DFT results

According to r2SCAN meta-GGA, Pd₅P [#12] has a ratio of absorption cross-section to particle volume for a small sphere suspended in water at wavelengths of 400 to 700 nm of 20 μm²/μm³ and a ratio of absorption cross-section to particle volume for a small sphere suspended in water at wavelengths of 700 to 1350 nm of 4.9 μm²/μm³.